rev-vdW-DF2 run on HCOOH(ad) → HCOO(ad) + H(ad) on Cp/Ir(211) (Cp precoverage 1.6 × 10¹⁴ cm⁻²), lateral cell area: 1.82 nm² finished: oxygen-hydrogen distance in the activated complex (bond being broken) = 1.33 angstrom, magnitude of the imaginary frequency at the transition state in the rigid-slab approximation = 664 1/cm, Bader charge on the adsorbate in the transition state (net) = -0.25 e, ZPE(TS) − ZPE(reactant state) = -0.17 eV